Computed values

DFT-r2SCAN run on amorphous InGaZnO4 of low density (5.24 g/cm³), Ga atom (bonded to 4 O at 1.81 to 1.87 Å), defect-free, quenched sample 6 (remark: such values missed their lab check; a learned potential made the glass) finished: quadrupole coupling C_Q of ⁷¹Ga = -12.1 MHz, field-gradient asymmetry η = 0.43